ordered InP0.75As0.25 [P-43m]
functional: DFT-LDA
remark: doubtful: it includes the strain energy of another functional's geometry
energy of formation: -0.20 eV per atom

RbLi2YCl6 [R-3]
functional: PET-OMAD-S (machine-learned potential)
energy of formation: -2.11 eV per atom

YOsH6 [R-3m]
functional: DFT-LDA
energy of formation: -0.32 eV per atom

MgAuCuSn [F-43m]
functional: r2SCAN+rVV10
energy of formation: -0.12 eV per atom

YAu2Zn3 [P6/mmm]
functional: HSE06 hybrid DFT
energy of formation: -0.54 eV per atom

BaAgGa3 [I4mm]
functional: MACE-MPA-0 (machine-learned potential)
energy of formation: -0.39 eV per atom

Ru7Cu [Fm-3m]
functional: HSE06 hybrid DFT
remark: doubtful: it includes the strain energy of another functional's geometry
energy of formation: 0.35 eV per atom

Hf2Zr2O [P-3m1]
functional: r2SCAN+rVV10
energy of formation: -1.08 eV per atom

Hf2TaWS4Se4 [C2/m]
functional: rVV10
energy of formation: -1.02 eV per atom

Rh2Ni [Immm]
functional: vdW-DF-cx
energy of formation: 0.04 eV per atom

CsNaCdSe2 [I-4m2]
functional: DFT (PBEsol)
energy of formation: -0.95 eV per atom

RbLiCaTe2 [I-4m2]
functional: PET-OMAD-S (machine-learned potential)
energy of formation: -1.19 eV per atom

TaAuPtPd [I-4m2]
functional: optPBE-vdW
energy of formation: -0.36 eV per atom

KSrP [R-3m]
functional: r2SCAN meta-GGA
energy of formation: -0.80 eV per atom

Sn2PbGeSe2Te2 [Pm]
functional: r2SCAN+rVV10
energy of formation: -0.32 eV per atom

FeNi2Se4 [C2/m]
functional: SevenNet-0 (machine-learned potential)
energy of formation: -0.28 eV per atom

InBi (indium monobismuthide) [F-43m]
functional: HSE06 hybrid DFT
remark: doubtful: it includes the strain energy of another functional's geometry
energy of formation: -0.07 eV per atom

Mg3BeH4F4 [C2]
functional: r2SCAN+D3(BJ)-ATM
remark: doubtful: it includes the strain energy of another functional's geometry
energy of formation: -1.81 eV per atom

HfCo2B2 [I4/mmm]
functional: DFT (PBEsol)
energy of formation: -0.75 eV per atom

Al4NPAs2 [Amm2]
functional: OFR2
remark: doubtful: it includes the strain energy of another functional's geometry
energy of formation: -0.57 eV per atom

RbKAuBi [P21/m]
functional: HSE06 hybrid DFT
remark: doubtful: it includes the strain energy of another functional's geometry
energy of formation: -0.47 eV per atom

ordered Ba0.5Sr0.5ZnO2 [Pmn21]
functional: vdW-DF-cx
remark: doubtful: it includes the strain energy of another functional's geometry
energy of formation: -2.23 eV per atom

CaNiCuSi [P-6m2]
functional: PET-OMat-S (machine-learned potential)
energy of formation: -0.43 eV per atom

LuNiCuZn [R3m]
functional: DFT-LDA
energy of formation: -0.31 eV per atom

Li2CuAs [P63/mmc]
functional: DFT-LDA
energy of formation: -0.54 eV per atom

Ta3NbAu [Cm]
functional: MACE-MPA-0 (machine-learned potential)
energy of formation: 0.00 eV per atom

Rb2CuBi [Cmcm]
functional: HSE06 hybrid DFT
energy of formation: -0.30 eV per atom

In3Ga5N8 [P3m1]
functional: r2SCAN meta-GGA
energy of formation: -0.37 eV per atom

ScAlSb2S6 [R3m]
functional: SCAN
remark: doubtful: it includes the strain energy of another functional's geometry
energy of formation: -0.91 eV per atom

ZnHfO3 [R-3]
functional: WC
energy of formation: -2.61 eV per atom

HfTiSi [P4/nmm]
functional: r2SCAN+SOC
energy of formation: -0.78 eV per atom

BaCdIn3 [I-4m2]
functional: HSE06 hybrid DFT
energy of formation: -0.44 eV per atom